{"formula": "NiCo4Pd", "sg": "P3m1", "xc": "OFR2", "electronic DOS in a window of about ±0.2 eV centered on the Fermi energy [states/eV per atom]": 0.820, "spin polarization ratio near the Fermi energy [%]": -61.18, "maximum local spin moment [μB]": 1.787}
{"formula": "CoNiPt2", "sg": "Pmmm", "case": "Pmmm order with 50% unlike pairs", "xc": "WC", "electronic DOS in a window of about ±0.4 eV centered on the Fermi energy [states/eV per atom]": 1.286, "spin polarization ratio near the Fermi energy [%]": -36.55, "maximum local spin moment [μB]": 1.917}
{"formula": "TiPtPb", "sg": "F-43m", "xc": "DFT (LDA)", "formation energy per atom [eV/atom]": -0.55}
{"formula": "MgCdHg2Se4", "sg": "P3m1", "case": "P3m1 order with 30% unlike pairs", "xc": "DFT-r2SCAN", "V/N [Å³/atom]": 28.6}
{"formula": "RaPtCl6", "sg": "R-3m", "xc": "DFT-PBEsol", "computed VBM–CBM gap [eV]": 1.47}
{"formula": "LaPdAl5", "sg": "P4/mmm", "xc": "LDA+U", "V/N [Å³/atom]": 18.9}
{"formula": "TaSn2PtSe8", "sg": "P3m1", "xc": "rev-vdW-DF2", "formation energy per atom [eV/atom]": -0.42}
{"formula": "CoNi2InSb", "sg": "P-6m2", "case": "+0.75% axial strain in the [1-100] direction", "xc": "DFT-r2SCAN", "electronic DOS in a window of about ±0.2 eV centered on the Fermi energy [states/eV per atom]": 0.857, "strain-induced change in total energy [meV per atom]": 0.312, "uniaxial stress σ (positive in tension) [GPa]": 1.006}
{"formula": "Ru3Ir2Ni2", "sg": "R-3m", "case": "(10-10) plane strained biaxially by +2%, remaining dimensions unchanged", "xc": "DFT-r2SCAN", "remark": "doubtful", "strain-induced change in total energy [meV per atom]": 22.58}
{"formula": "MnPt2", "sg": "C2/m", "xc": "DFT-PBEsol", "V/N [Å³/atom]": 14.3}
{"formula": "Sc2W2BC2", "sg": "P1", "case": "(001) in-plane biaxial strain of +0.8%", "xc": "DFT-HSE06", "V/N [Å³/atom]": 13.4}
{"formula": "Ru2CoNiAl4", "sg": "P4mm", "xc": "TM", "formation energy per atom [eV/atom]": -0.64}
{"formula": "TaCoTe2", "sg": "P21/c", "case": "at p = 1.5 GPa", "xc": "r2SCAN+D3(BJ)", "electronic DOS in a window of about ±0.4 eV centered on the Fermi energy [states/eV per atom]": 0.662}
{"formula": "Cd3Mg3S2Se4", "sg": "P3m1", "xc": "DFT-HSE06", "computed VBM–CBM gap [eV]": 2.26}
{"formula": "NbV4Co5", "sg": "P4/mmm", "xc": "PET-OMat-S (machine-learned potential)", "softest optical mode frequency at q = 0 (negative if unstable) [cm-1]": 63.84}
{"formula": "TiW3S4Se4", "sg": "P3m1", "xc": "rVV10", "elastic tensor component C33 [GPa]": 54.62, "elastic tensor component C44 [GPa]": 10.39, "Poisson's ratio (Voigt–Reuss–Hill average)": 0.262}
{"formula": "CoPtNiSi3", "sg": "Pmm2", "case": "(100) plane strained biaxially by +1%, remaining dimensions unchanged", "xc": "PET-OMat-S (machine-learned potential)", "remark": "doubtful: it relaxed to a cell whose proportions differ from the given one's by over 8%", "strain-induced change in total energy [meV per atom]": 3.066, "average in-plane stress (σ_xx + σ_yy)/2 (tensile > 0) [GPa]": 3.520}
{"formula": "Ti4NbCo5", "sg": "P4/mmm", "case": "(100) in-plane biaxial strain of -0.8%", "xc": "PBEsol+DMFT", "computed VBM–CBM gap [eV]": 0.00}
{"formula": "Zn6STe5", "sg": "C2/m", "xc": "DFT-HSE06", "computed VBM–CBM gap [eV]": 0.00}
{"formula": "La2Te2S", "sg": "R-3m", "xc": "TASK", "directional harmonic mean hole mass ⟨1/m_h*⟩⁻¹ [m_0]": 1.297}
{"formula": "Ca2CrO4", "sg": "I4/mmm", "xc": "DFT-PBEsol", "formation energy per atom [eV/atom]": -2.67}
{"formula": "IrNi6", "sg": "R-3m", "xc": "DFT-PBEsol", "formation energy per atom [eV/atom]": 0.07}
{"formula": "Zr4PtCu", "sg": "I422", "case": "(100) in-plane biaxial strain of +1%", "xc": "DFT-PBEsol", "electronic DOS in a window of about ±0.2 eV centered on the Fermi energy [states/eV per atom]": 1.075, "strain-induced change in total energy [meV per atom]": 1.726, "average in-plane stress (σ_xx + σ_yy)/2 (tensile > 0) [GPa]": 1.431}
{"formula": "Zr2TiBi", "sg": "Cmcm", "case": "uniaxial strain ∥ [001]: -2.25%, transverse dimensions constant", "xc": "PET-OMat-S (machine-learned potential)", "remark": "doubtful: it relaxed to a cell whose proportions differ from the given one's by over 8%", "strain-induced change in total energy [meV per atom]": 3.284, "uniaxial stress σ (positive in tension) [GPa]": -2.080}